Pd2Ni2GeSi3 (Pm), -3.6% biaxial strain in the (010) plane; PBE; atomic volume 13.8 Å3/atom
yttrium iodide (P-31m, #162); PET-OMat-S+D3(BJ) (machine-learned potential); formation enthalpy -1.76 eV/atom; vs experiment: YI3 (β): formation enthalpy -143.2 kcal/mol, or -1.552 eV/atom (298 K)
Nb2VRu3Si3 (Amm2); PBE (remark: doubtful: it includes the strain energy of another functional's geometry); formation enthalpy -0.56 eV/atom
SnSi2 (P6/mmm, #191); PBEsol+SOC; density of states at the Fermi energy 0.601 states/eV per atom
silica (Fd-3m, #227); PBEsol; lattice parameter a 7.437 Å; mass density 1.941 g/cm3; average nearest-neighbor distance 1.610 Å; vs experiment: a = 7.12 Å (high cristobalite, high-temperature form), density 2.21 g/cm³ (β-cristobalite (high cristobalite), high-temperature phase, temperature not clearly stated)
PdNi3Ge4 (Pm, #6); PET-OMat-S (machine-learned potential) (remark: without LO-TO splitting); highest optical phonon frequency at Γ 263 cm⁻¹
SnP3 (R-3m), +1.5% uniaxial strain along [0001]; PBE; average transverse strain -0.305 %
GaIn3P4 (Cm); PBEsol; atomic volume 23.9 Å3/atom